First-principles data

With r²SCAN, we obtain for an O atom (bonded to 2 Ga and 1 Zn at 1.87 to 1.98 Å) in a-In–Ga–Zn–O with cation ratio In:Ga:Zn = 1:3:2 (pristine structure from quench run 3) (remark: such values missed their lab check; a learned potential made the glass) a NQCC C_Q for ¹⁷O of 6.23 MHz and an EFG tensor asymmetry of 0.65. Calculations on an O atom (bonded to 1 In, 1 Ga and 2 Zn; 2.86 Å from the defect) at interstitial H (charge +1; as a hydroxyl; nearest metals Zn at 2.5 Å, In at 2.5 Å, Ga at 2.6 Å, Zn at 2.7 Å and Zn at 3.0 Å) in a-In–Ga–Zn–O with cation ratio In:Ga:Zn = 5:1:6 with LAK on r²SCAN geometries (remark: such values missed their lab check; a learned potential made the glass; includes a lasting rearrangement of the glass) yield a NQCC C_Q for ¹⁷O of -2.01 MHz. Calculations on an O atom (bonded to 1 In and 2 Ga; to 2 In and 2 Ga without the defect; 2.45 Å from the defect) at an O vacancy (charge +2; the missing O was bonded to 1 In and 3 Ga; nearest metals In at 2.0 Å, Ga at 2.2 Å, Ga at 2.4 Å, Ga at 2.8 Å and Ga at 3.3 Å) in In-Ga-O in the amorphous phase (In:Ga at. ratio 1:5) with HSE06 on r²SCAN geometries (remark: such values missed their lab check; a learned potential made the glass; includes a lasting rearrangement of the glass) yield a NQCC C_Q for ¹⁷O of 4.45 MHz. Calculations on an O atom (bonded to 2 In, 1 Ga and 1 Zn at 1.85 to 2.38 Å) in amorphous InGaZnO4 (cooled at 3 K/ps) (defect-free, quenched sample 2) with HSE06 on r²SCAN geometries (remark: such values missed their lab check; a learned potential made the glass; the sign means little, as η is near 1) yield a NQCC C_Q for ¹⁷O of 2.85 MHz. With HSE06 on r²SCAN geometries, we obtain for an O atom (bonded to 4 In; to 3 In without the defect; 3.98 Å from the defect) at an O vacancy (charge +2; the missing O was bonded to 4 In; nearest metals In at 2.0 Å, In at 2.2 Å, In at 2.3 Å, In at 3.0 Å and Ga at 3.2 Å) in In-Ga-O in the amorphous phase (In:Ga at. ratio 3:1) (remark: such values missed their lab check; a learned potential made the glass) a NQCC C_Q for ¹⁷O of 3.82 MHz. Calculations on an O atom (bonded to 1 In and 3 Zn; 3.48 Å from the defect) at interstitial H (charge -1; as a hydroxyl; nearest metals Zn at 2.5 Å, Zn at 2.6 Å, Zn at 2.7 Å, In at 2.8 Å and Zn at 3.0 Å) in In-Zn-O in the amorphous phase (In:Zn at. ratio 1:1) with r²SCAN (remark: such values missed their lab check; a learned potential made the glass; it may ionize in a larger cell; metals trap two of the electrons, and in HSE06 such forms are almost never as stable as charge +1; includes a lasting rearrangement of the glass) yield a NQCC C_Q for ¹⁷O of -2.07 MHz and an EFG tensor asymmetry of 0.44. With LAK on r²SCAN geometries, we obtain for an O atom (bonded to 3 In and 1 Ga at 2.05 to 2.19 Å) in amorphous In-Ga-Zn oxide (In:Ga:Zn = 10:1:1) (defect-free, quenched sample 3) (remark: such values missed their lab check; a learned potential made the glass) a NQCC C_Q for ¹⁷O of -1.16 MHz. Calculations on an O atom (bonded to 1 In and 3 Zn at 1.96 to 2.23 Å) in a-In–Ga–Zn–O with cation ratio In:Ga:Zn = 1:3:6 (pristine structure from quench run 2) with r²SCAN (remark: such values missed their lab check; a learned potential made the glass) yield a NQCC C_Q for ¹⁷O of -2.77 MHz and an EFG tensor asymmetry of 0.44.